Computed values

MS1 predicts that C on the N site in orthorhombic Ti3ZnN (Cmcm) (site fraction 1/6) (remark: doubtful: it includes the strain energy of another functional's geometry) has a ΔE_sub of 1.96 eV.
r²SCAN gives Sb on the Ni site in orthorhombic H2NiC2N4 (Pnnm) (site fraction 1/4) (remark: doubtful) a calculated largest energy gap near the Fermi level of 1.328 eV.
HSE12s gives Ba3Pd2PtMn3Ga3 (Cm) a magnetization M of 1.07 μB per atom.
HISS+SOC predicts that orthorhombic GaAl2P3(110) (Cmc21) (7.6 Å slab) has a calculated smallest direct gap of 2.956 eV.